{"formula": "WAu", "sg": "Pm-3m", "xc": "MS2", "remark": "doubtful: it includes the strain energy of another functional's geometry", "mixing enthalpy (reference states: Au and W, both in space group Im-3m) [meV per atom]": 765.2}